{"compound": "La2RhTe", "space_group": "#166", "method": "r2SCAN", "volume [Å³ per atom]": 30.3}